DFT-r2SCAN run on cubic GaTi₆Zn (Pm3̄), (312) surface plane finished: surface energy σ = 2.06 J m-2
DFT-r2SCAN run on orthorhombic FeO₇SbY₂ (Imma), (031) surface plane (remark: may be polar) finished: surface energy σ = 1.23 J m-2
r2SCAN+U run on monoclinic Ge₂MnO₆Zn (C2/c) finished: modulus of rigidity = 39 GPa, Young's modulus = 102 GPa
r2SCAN+rVV10 run on CuCd2InSe4 (Cm), (001) surface finished: surface energy σ = 0.46 J m-2
DFT-r2SCAN run on cubic Ag₇PS₆ (P2₁3) finished: volume = 20.3 Å^3/atom
r2SCAN+rVV10 run on Ba2LaNbO6 (C2/m), (111) surface finished: semi-local DFT electron affinity (EA) = 2.01 eV, semilocal ionization energy = 5.61 eV
DFT-r2SCAN run on orthorhombic La₂NiSn₄ (Amm2), (111) surface plane, spin polarisation off finished: surface energy σ = 0.93 J m-2
r2SCAN+rVV10 run on Mg2Ag5Cd (C2/m) finished: magnetic moment = 0.00 μ_B/atom
DFT-r2SCAN run on orthorhombic scandium monocarbide (ScC) (Pnma) finished: modulus of rigidity = 103 GPa, Young's modulus = 254 GPa
an estimate of Ce³⁺'s light (r2SCAN+U ΔSCF and a learned potential's force constants, scaled to measurement) run on hexagonal barium aluminum borate difluoride (BaAl(BO₃)F₂) (P6₃/m) finished: estimated Ce³⁺ 5d→4f emission energy = 4.72 eV
DFT-HSE06 run on PbBi2Po2S2 (R-3m) finished: theoretical minimum direct band gap = 0.52 eV
DFT-r2SCAN run on tetragonal Cs₃O₈Rb (I4̄2m) (remark: the magnetic order is undecided) finished: magnetic moment = 0.00 μ_B/atom